DFT results

monoclinic WP2 (tungsten diphosphide) (C2/m, monoclinic) | HISS | density of states within about 0.4 eV of the Fermi level: 0.218 states/eV per atom